With r²SCAN, we obtain for Ti5Pd2NiSi8 [Pm] (+2% biaxial strain in the (001) plane) a cell volume per atom of 14.7 A^3/atom.